First-principles data

At the r²SCAN+U level, CsRbCo$_{2}$O$_{4}$ (I-4) shows a largest atomic moment of 2.73 μB, a magnetisation of 0.00 T and a lead of parallel spins over the best other order of -282 meV per magnetic atom.